First-principles data

GeSi4 (I-4m2) (under 1.5 GPa) was studied in GFN1-xTB (tight binding) (remark: without LO-TO splitting), where its top zone-centre optical mode equals 453 cm⁻¹.
NbTaSnSe6 (P3m1) was studied in rVV10, where its bulk modulus B0 equals 40 GPa.
V5Pd (Cmmm) was studied in MACE-MPA-0 (machine-learned potential), where its bulk modulus B0 equals 185 GPa.
Within r²SCAN, BeCdZn2Te4 (R3m) is found to have a calculated minimum vertical band gap of 1.605 eV.
lanthanum nitride (Fddd) (with the lattice vectors of LaO) was studied in HSE06, where its calculated bandgap energy equals 0.00 eV.
Within PBEsol+D3(BJ), InAl2NAs2 (P3m1) is found to have a formation energy per atom of -0.26 eV/atom.
La2Si2O7 (C2/m) (on the lattice of La2Ti2O7) was studied in r²SCAN (remark: without LO-TO splitting), where its top zone-centre optical mode equals 931 cm⁻¹.
Cd2Be4SOTe4 (C2) was studied in HSE06, where its calculated minimum vertical band gap equals 1.592 eV.
Within r²SCAN-L, HgTe (F-43m) (at 4 GPa) is found to have a calculated bandgap energy of 0.00 eV. Experiment gives HgTe (F-43m) at ambient pressure a band gap of 0.0 eV (300 K).
Within PBEsol, Heusler Co2FeSn (Fm-3m) is found to have a single-crystal elastic constant C12 of 162.0 GPa, a single-crystal elastic constant C44 of 87.13 GPa, a maximum local spin moment of 2.907 μB, a VRH Poisson's ratio of 0.363, a vL (polycrystal) of 5.162 km/s and a speed of sound (shear waves, polycrystal) of 2.393 km/s.
Within HSE06, GeSn4SeTe4 (I4mm) is found to have an average electron effective mass of 0.17 m₀.
zirconium diselenide (P21/m) was studied in PET-OMAD-S (machine-learned potential), where its volume equals 22.3 Å³ per atom.